Simulation summary

## tetragonal LaPt<sub>2</sub>Ga<sub>2</sub> (P4/nmm, #129)
r²SCAN results
number of electrons in occupied 5d states per La atom: 2.0
DOS-weighted average of E − E<sub>F</sub> over occupied La 5d states: -2.78 eV
number of electrons in occupied 4f states per La atom: 0.2
DOS-weighted average of E − E<sub>F</sub> over occupied La 4f states: -2.03 eV
number of electrons in occupied 5d states per Pt atom: 8.9
DOS-weighted average of E − E<sub>F</sub> over occupied Pt 5d states: -3.56 eV

## tetragonal ordered Sn<sub>0.75</sub>Ge<sub>0.25</sub> (P-4m2, #115)
r²SCAN results
number of electrons in occupied 4p states per Ge atom: 2.8
DOS-weighted average of E − E<sub>F</sub> over occupied Ge 4p states: -3.20 eV

## Yb2Si2O7 (C2/m)
r²SCAN results
number of electrons in occupied 2p states per O atom: 5.1
VBM-referenced center of mass of the occupied O 2p partial DOS: -2.63 eV

## monoclinic Ba<sub>5</sub>AsI<sub>5</sub> (C2/m, #12)
r2SCAN+rVV10 results
number of electrons in occupied 5p states per I atom: 5.7
DOS-weighted average of E − E<sub>F</sub> over occupied I 5p states: -5.26 eV

## monoclinic C<sub>5</sub>H<sub>4</sub>N<sub>4</sub>O (C2/c, #15)
r2SCAN+rVV10 results
number of electrons in occupied 2p states per C atom: 2.7
VBM-referenced center of mass of the occupied C 2p partial DOS: -5.09 eV
number of electrons in occupied 1s states per H atom: 0.6
VBM-referenced center of mass of the occupied H 1s partial DOS: -6.22 eV
number of electrons in occupied 2p states per O atom: 4.6
VBM-referenced center of mass of the occupied O 2p partial DOS: -4.22 eV

## monoclinic Ba<sub>2</sub>Y<sub>3</sub>Se<sub>6</sub> (C2/m, #12)
r2SCAN+rVV10 results
number of electrons in occupied 5p states per Ba atom: 6.0
DOS-weighted average of E − E<sub>F</sub> over occupied Ba 5p states: -14.62 eV
number of electrons in occupied 4d states per Y atom: 1.9
number of electrons in occupied 4p states per Se atom: 4.9
DOS-weighted average of E − E<sub>F</sub> over occupied Se 4p states: -4.07 eV

## monoclinic CsRbAgP (P2<sub>1</sub>/m, #11)
r2SCAN+rVV10 results
number of electrons in occupied 3p states per P atom: 4.6
VBM-referenced center of mass of the occupied P 3p partial DOS: -1.13 eV

## tetragonal LaMg<sub>2</sub>Zn<sub>4</sub> (I4/mmm, #139)
r²SCAN results
number of electrons in occupied 5d states per La atom: 3.2
DOS-weighted average of E − E<sub>F</sub> over occupied La 5d states: -2.48 eV
number of electrons in occupied 4f states per La atom: 0.2
DOS-weighted average of E − E<sub>F</sub> over occupied La 4f states: -1.55 eV
number of electrons in occupied 3d states per Zn atom: 10
DOS-weighted average of E − E<sub>F</sub> over occupied Zn 3d states: -7.76 eV

## tetragonal BaIr<sub>2</sub>Ge<sub>2</sub> (I4/mmm, #139)
r²SCAN results
number of electrons in occupied 4p states per Ge atom: 3.0
DOS-weighted average of E − E<sub>F</sub> over occupied Ge 4p states: -3.71 eV

## tetragonal ZrPtCu (I4mm, #107)
r²SCAN results
number of electrons in occupied 4d states per Zr atom: 3.1
DOS-weighted average of E − E<sub>F</sub> over occupied Zr 4d states: -3.05 eV
number of electrons in occupied 5d states per Pt atom: 8.9
DOS-weighted average of E − E<sub>F</sub> over occupied Pt 5d states: -3.83 eV
number of electrons in occupied 3d states per Cu atom: 9.7
DOS-weighted average of E − E<sub>F</sub> over occupied Cu 3d states: -3.28 eV

## monoclinic KZnSbS<sub>3</sub> (P2<sub>1</sub>/m, #11)
r2SCAN+rVV10 results
number of electrons in occupied 3p states per K atom: 6.0
VBM-referenced center of mass of the occupied K 3p partial DOS: -13.18 eV
number of electrons in occupied 3d states per Zn atom: 10
VBM-referenced center of mass of the occupied Zn 3d partial DOS: -6.03 eV
number of electrons in occupied 5s states per Sb atom: 1.9
VBM-referenced center of mass of the occupied Sb 5s partial DOS: -7.76 eV

## monoclinic Ac<sub>2</sub>Cu<sub>2</sub>O<sub>5</sub> (C2/m, #12)
r2SCAN+U results
number of electrons in occupied 3d states per Cu atom: 9.3
VBM-referenced center of mass of the occupied Cu 3d partial DOS: -3.71 eV
number of electrons in occupied 6d states per Ac atom: 1.1
VBM-referenced center of mass of the occupied Ac 6d partial DOS: -2.56 eV
number of electrons in occupied 5f states per Ac atom: 0.4
VBM-referenced center of mass of the occupied Ac 5f partial DOS: -2.04 eV